{"compound": "LaCuSi", "space_group": "P6̄m2, #187", "system": "fixed LaZnSi cell", "method": "PBEsol", "directionally averaged resistivity–mean free path product [10⁻¹⁶ Ω m²]": 20.80, "basal-plane resistivity scaling figure of merit (ρ0λ) [10⁻¹⁶ Ω m²]": 17.92, "ρλ along the c-axis [10⁻¹⁶ Ω m²]": 30.61}
{"compound": "zinc-blende boron phosphide", "space_group": "F4̄3m, #216", "system": "-2.4% strain applied along the [001] axis", "method": "r2SCAN+rVV10", "strain energy Es [meV per atom]": 7.210, "σ (uniaxial, tension positive) [GPa]": -8.098}
{"compound": "ordered Rb₂S₀.₅Se₀.₅", "space_group": "P4/mmm, #123", "method": "PET-MAD-S 1.6 (machine-learned potential)", "C44 [GPa]": 5.96, "ν_VRH": 0.305, "polycrystalline longitudinal elastic wave velocity vl [km/s]": 2.901, "vt (polycrystal) [km/s]": 1.536, "θD from elastic constants [K]": 148.2}
{"compound": "BSi₂As", "space_group": "I4̄2d, #122", "system": "+1% biaxial (100) strain at constant perpendicular cell length", "method": "r2SCAN", "lowest optical phonon frequency at Γ (imaginary shown as negative) [1/cm]": 159.1}
{"compound": "Be2TeO", "space_group": "Cmmm", "method": "r2SCAN", "formation enthalpy [eV atom⁻¹]": -1.25}
{"compound": "Sr₃InO", "space_group": "Pm3̄m, #221", "method": "r2SCAN", "resistivity ρ at 300 K [micro-ohm cm]": 65.9}
{"compound": "La₂C₂N₄ClF", "space_group": "Pm, #6", "method": "r2SCAN", "volume [Å^3/atom]": 15.3}
{"compound": "Cd₂SnGeAs₄", "space_group": "I4̄2m, #121", "method": "LDA", "near-Fermi-level density of states (DOS, window half-width ≈ 0.4 eV) [states/eV per atom]": 0.160}
{"compound": "ordered Zr₀.₅Ti₀.₅Te₂", "space_group": "P2/m, #10", "system": "+2.4% biaxial (100) strain at constant perpendicular cell length", "method": "HSE06+D3(BJ)", "computed energy band gap [eV]": 0.00}
{"compound": "2H-niobium disulfide", "system": "+2% strain applied along the [112̄0] axis", "method": "MS-B86bl", "near-Fermi-level density of states (DOS, window half-width ≈ 0.2 eV) [states/eV per atom]": 0.905}
{"compound": "CuInSb", "space_group": "P3m1, #156", "method": "r2SCAN", "basal-plane resistivity scaling figure of merit (ρ0λ) [10⁻¹⁶ Ω m²]": 10.04, "ρλ along the c-axis [10⁻¹⁶ Ω m²]": 9.094}
{"compound": "MgMoSe₄", "space_group": "P2/c, #13", "method": "WC", "near-Fermi-level density of states (DOS, window half-width ≈ 0.4 eV) [states/eV per atom]": 0.500}